Simulation summary

| Crystal | Symmetry | Case | Functional | Result |
|---|---|---|---|---|
| LiBiO3 | R-3c | (11-20) surface, 8.1 Å film | PBE | ionization potential (IP) 7.3 eV |
| C$_8$Nb$_5$W$_3$ | No. 139 | - | PET-OMat-S (machine-learned potential) | K$_0$ 315 GPa |
| BiInSb$_2$Te$_6$ | No. 44 | neutral tellurium vacancy (site 6 of 6), 30-atom cell, from the pure elements | PBE | formation enthalpy -0.2 eV |
| CoPtSi$_4$ | No. 166 | gallium substituting for platinum, 25% Ga | PBE | density of states N(E) averaged over approximately E$_F$ ± 0.4 eV 0.282 states/eV per atom |